Computed values

compound & symmetry & case & method & remark & surface formation energy [J/m^2] \\
\hline
ScYRb$_2$S$_4$(11$\bar{2}$0) surface & No. 164 & 3.9 Å thin film & DFT-r2SCAN & - & 0.4 \\
RuCo4Ni3 & Pmm2 & (110) surface, 8.1 Å film & DFT-r2SCAN & doubtful & 2.2 \\